Calculated properties

Crystal, Symmetry, Case, Method, Frequency ω at which the normalized cumulative κL reaches 50% [1/cm], Frequency ω at which the normalized cumulative κL reaches 90% [1/cm]
CoNb2S6, No. 2, 300 K, r2SCAN+rVV10, 74, 189